Calculated properties

Within HSE, BiScCl6 [P-6] is found to have a calculated smallest direct gap of 3.94 eV.